- hexagonal GaN (gallium mononitride) [P6_3mc], wurtzite, under hydrostatic tensile stress: r2SCAN ΔV/V0 at an average linear strain of 0.8% 2.4 %, ΔV/V0 at an average linear strain of 2% 6.1 %, ΔV/V0 at an average linear strain of 4% 12.5 %, ΔV/V0 at an average linear strain of 6% 19.1 %, ΔV/V0 at an average linear strain of 8% 26.0 %, ΔV/V0 at an average linear strain of 10% 33.1 %
- cubic NiAl (nickel monoaluminide) [Pm-3m], uniaxial deformation normal to the (111) planes, Poisson effect suppressed: r2SCAN volume change at 1.2% tensile strain 1.2 %, volume change at 3% tensile strain 3.0 %, volume change at 6% tensile strain 6.0 %, volume change at 9% tensile strain 9.0 %, volume change at 12% tensile strain 12.0 %
- Si (elemental silicon) [Fd-3m], ordered substitutional alloy with Sn occupying 1/8 of the Si sites, neutral Si7Sn supercell, space group P-43m, uniaxial tension along [111], all other stress components relaxed: r2SCAN volume change at 1% tensile strain 0.6 %, volume change at 2.5% tensile strain 1.7 %, volume change at 5% tensile strain 3.4 %, volume change at 7.5% tensile strain 5.2 %, volume change at 10% tensile strain 7.1 %, volume change at 12.5% tensile strain 9.1 %
- cubic Ta (elemental tantalum) [Im-3m], shear plane (112), shear direction [-1-11], constant isotropic confining pressure 4 GPa, all other stresses relaxed, stress and strain zeroed after pressurization: r2SCAN (remark: past the first instability in r2SCAN) ΔV/V0 at shear strain γ = 17.5% 0.8 %, ΔV/V0 at shear strain γ = 19.3% 0.9 %, ΔV/V0 at shear strain γ = 21% 1.0 %, ΔV/V0 at shear strain γ = 22.8% 1.2 %, ΔV/V0 at shear strain γ = 24.5% 1.3 %
- cubic Al (aluminium) [Fm-3m], sheared along [1-10] on (111), cell otherwise free to relax: r2SCAN ΔV/V0 at shear strain γ = 1.4% 0.0 %, ΔV/V0 at shear strain γ = 3.5% 0.1 %, ΔV/V0 at shear strain γ = 7% 0.4 %, ΔV/V0 at shear strain γ = 10.5% 0.8 %, ΔV/V0 at shear strain γ = 14% 1.3 %
- cubic TaN (tantalum(III) nitride) [Fm-3m], sheared along [110] on (001), cell otherwise free to relax: r2SCAN (remark: in r2SCAN the structure is unstable, or nearly so, even before it's strained) ΔV/V0 at shear strain γ = 16.6% 0.4 %, ΔV/V0 at shear strain γ = 17.5% 0.4 %, ΔV/V0 at shear strain γ = 21% 0.5 %, ΔV/V0 at shear strain γ = 24.5% 0.6 %, ΔV/V0 at shear strain γ = 28% 0.7 %, ΔV/V0 at shear strain γ = 31.5% 0.8 %
- cubic TiN (titanium(III) nitride) [Fm-3m], under [100] uniaxial tensile stress: r2SCAN (remark: past the first instability in r2SCAN) volume change at 10% tensile strain 6.8 %, volume change at 12.5% tensile strain 8.5 %, volume change at 15% tensile strain 10.2 %, volume change at 17.5% tensile strain 11.9 %
- AlN (aluminium nitride) [P6_3mc], ordered substitutional alloy with Ga occupying 1/2 of the Al sites, wurtzite, charge-neutral AlGaN2 cell, space group P3m1, Ga occupying entire (0001) planes, (10-10)[-12-10] shear with all other stress components relaxed: r2SCAN ΔV/V0 at shear strain γ = 1.4% 0.0 %, ΔV/V0 at shear strain γ = 3.5% 0.0 %, ΔV/V0 at shear strain γ = 7% -0.1 %, ΔV/V0 at shear strain γ = 10.5% -0.3 %, ΔV/V0 at shear strain γ = 14% -0.6 %, ΔV/V0 at shear strain γ = 17.5% -1.0 %